DFT results

## bare Co(0001), Si atom (bonded to H and 3 N) of intact adsorbed SiH(NMe2)3, coverage 1.19 per nm²
PBEsol ΔSCF on r2SCAN+rVV10 geometries results
remark: its lab check passed, but had no case like this; at best metastable, as a reacted form is lower
Si 2p3/2 binding energy (referenced to the Fermi level, calibrated to one measured line): 101.07 eV

## bare monoclinic HfO2(001), Si atom (bonded to 3 H and Si) of intact adsorbed Si2H6, coverage 0.95 per nm²
PBEsol ΔSCF on r2SCAN+rVV10 geometries results
remark: its lab check passed, but had no case like this; the surface is metastable, as it has a lower form; at best metastable, as a reacted form is lower; a bond of the surface opens
Si 2p3/2 core-level binding energy (CLBE, from the surface's pre-adsorption vacuum level, aligned to one measured peak): 106.15 eV

## low-cristobalite SiO$_{2}$(101) with surface fluorine at an areal density of 4.9 nm⁻², surface Si atom (bonded to F and 3 O, and to N of the adsorbate; 1.2 Å below the adsorbate-free surface's top heavy atom) beside intact adsorbed Sn(NMe2)4, adsorption density 0.61 nm⁻²
PBEsol ΔSCF on r2SCAN+rVV10 geometries results
remark: its lab check passed, but had no case like this
Si 2p3/2 core-level binding energy (CLBE, from the surface's pre-adsorption vacuum level, aligned to one measured peak): 109.08 eV
XPS chemical shift of Si 2p3/2 from the substrate component: -0.42 eV

## bare Si(111), with adatoms and rest atoms (2×2), surface Si atom (bonded to 3 Si, and to C of the adsorbate; 1.2 Å below the adsorbate-free surface's top heavy atom) beside reacted acetic acid (inserted into a surface Si-Si bond), adsorption density 0.65 nm⁻²
r2SCAN ΔSCF on r2SCAN+rVV10 geometries results
remark: the real surface's full reconstruction is left out; other products may be lower
Si 2p3/2 core-level binding energy (CLBE, from the surface's pre-adsorption vacuum level, aligned to one measured peak): 104.20 eV
XPS chemical shift of Si 2p3/2 from the substrate component: 0.12 eV
initial-state contribution to the substrate-referenced silicon 2p3/2 binding-energy shift: 0.01 eV
Si 2p3/2 final-state shift vs. the substrate line: 0.11 eV

## pristine Ta(110), Si atom (in ClSi; bonded to Cl, and to 4 Ta of the surface) of reacted SiCl4 (split into ClSi (on Ta) and 3 × Cl (on Ta)), adsorption density 0.81 nm⁻²
RPBE ΔSCF on r2SCAN+rVV10 geometries results
remark: its lab check passed, but had no case like this; other products may be lower
Si 2p3/2 binding energy (referenced to the Fermi level, calibrated to one measured line): 99.00 eV

## a-Si$_{2}$N$_{2}$O with 1.7 NH$_{2}$/nm², 3.4 OH/nm² and 3.4 NH/nm², surface Si atom (bonded to O and 3 N, and to O of the adsorbate; 2.0 Å below the adsorbate-free surface's top heavy atom) beside intact adsorbed butanal, adsorption density 0.85 nm⁻²
r2SCAN ΔSCF on r2SCAN+rVV10 geometries results
remark: its lab check passed, but had no case like this; one small patch, and a learned potential made the glass; the surface is metastable, as it has a lower form
Si 2p3/2 core-level binding energy (CLBE, from the surface's pre-adsorption vacuum level, aligned to one measured peak): 107.30 eV
XPS chemical shift of Si 2p3/2 from the substrate component: 0.64 eV
initial-state contribution to the substrate-referenced silicon 2p3/2 binding-energy shift: 0.72 eV
Si 2p3/2 final-state shift vs. the substrate line: -0.08 eV

## pristine CoSi$_{2}$(111) terminated by a complete Si–Co–Si triple layer, surface Si atom (bonded to 4 Co and 2 Si, and to Ru of the adsorbate; 1.5 Å below the adsorbate-free surface's top heavy atom) beside reacted RuO4 (split into O3Ru (on Co and Si) and O (on Co and Si)), adsorption density 0.91 nm⁻²
r2SCAN ΔSCF on r2SCAN+rVV10 geometries results
remark: its lab check passed, but had no case like this; other products may be lower
Si 2p3/2 binding energy (referenced to the Fermi level, calibrated to one measured line): 99.60 eV
XPS chemical shift of Si 2p3/2 from the substrate component: 0.21 eV
initial-state contribution to the substrate-referenced silicon 2p3/2 binding-energy shift: 0.17 eV
Si 2p3/2 final-state shift vs. the substrate line: 0.04 eV

## AlN(10-10), with one OH on each top Al and one H on each top N, Si atom (in Cl5Si2; bonded to 2 Cl and Si, and to O of the surface) of the adsorbed product of the step O-H* + Si2Cl6 → O-Si(SiCl3)Cl2* + HCl (SiCl3 = trichlorosilyl), coverage 1.08 per nm²
HSE06 ΔSCF on r2SCAN+rVV10 geometries results
remark: its lab check passed, but had no case like this; the surface is metastable, as it has a lower form; the product may have lower forms
Si 2p3/2 core-level binding energy (CLBE, from the surface's pre-adsorption vacuum level, aligned to one measured peak): 107.56 eV

## pristine (001) facet of C54-type TiSi$_{2}$, surface Si atom (bonded to 2 Si and 4 Ti, and to Ru of the adsorbate; level with the adsorbate-free surface's top heavy atom) beside intact adsorbed RuCp2, adsorption density 0.64 nm⁻²
r2SCAN ΔSCF on r2SCAN+rVV10 geometries results
remark: its lab check passed, but had no case like this; the thin slab distorts; the surface is metastable, as it has a lower form; partly dissociated, with a bond stretched by over 18%; a bond of the surface opens
Si 2p3/2 binding energy (referenced to the Fermi level, calibrated to one measured line): 99.01 eV
XPS chemical shift of Si 2p3/2 from the substrate component: 0.03 eV
initial-state contribution to the substrate-referenced silicon 2p3/2 binding-energy shift: 0.00 eV
Si 2p3/2 final-state shift vs. the substrate line: 0.03 eV

## clean monoclinic ZrO$_{2}$(-111) surface, Si atom (bonded to 3 H and N, and to O of the surface) of intact adsorbed trisilylamine, adsorption density 0.75 nm⁻²
HSE06 ΔSCF on r2SCAN+rVV10 geometries results
remark: its lab check passed, but had no case like this; at best metastable, as a reacted form is lower
Si 2p3/2 core-level binding energy (CLBE, from the surface's pre-adsorption vacuum level, aligned to one measured peak): 105.77 eV

## hydroxylated α-Al2O3(0001), with 15.3 bridging OH per nm², Si atom (in Cl2Si; bonded to 2 Cl, and to 3 O of the surface) of the adsorbed product of the step O-H* + O-SiCl3* → (O)2SiCl2* + HCl (earlier: SiCl4 binds at O-H and loses Cl as HCl), coverage 0.73 per nm²
HSE06 ΔSCF on r2SCAN+rVV10 geometries results
remark: its lab check passed, but had no case like this; the product may have lower forms
Si 2p3/2 core-level binding energy (CLBE, from the surface's pre-adsorption vacuum level, aligned to one measured peak): 107.02 eV

## bare (10-10) face of beta-Si$_{3}$N$_{4}$, surface Si atom (bonded to 3 N, and to N of the adsorbate; 0.2 Å above the adsorbate-free surface's top heavy atom) beside intact adsorbed NH3, adsorption density 0.76 nm⁻²
r2SCAN ΔSCF on r2SCAN+rVV10 geometries results
remark: its lab check passed, but had no case like this
Si 2p3/2 core-level binding energy (CLBE, from the surface's pre-adsorption vacuum level, aligned to one measured peak): 108.30 eV
XPS chemical shift of Si 2p3/2 from the substrate component: 0.92 eV
initial-state contribution to the substrate-referenced silicon 2p3/2 binding-energy shift: 0.68 eV
Si 2p3/2 final-state shift vs. the substrate line: 0.24 eV